First-principles data

When a single antimony adatom on a bare GaAs(110) surface is calculated with rev-vdW-DF2 (remark: not checked against measurements), the adsorption energy from the free atom (negative if bound) is -2.100 eV.

We ran harmonic transition-state theory on r²SCAN+rVV10//rev-vdW-DF2 on Al(CH3)2Cl* → Al(CH3)Cl* + CH3* on the (110) face of IrAl, Al/Ir-terminated, with 2.9 PF3 nm⁻² preadsorbed (surface cell area 1.02 nm²) (remark: the same calculation in rev-vdW-DF2 missed its lab check on clean surfaces' barriers; the saddle has no imaginary mode on a rigid slab; may be too fast, as any rise to the separated fragments isn't counted) and found that its log10 of the reaction probability per collision from the gas (300 °C, if the layer doesn't block it) is 0.0.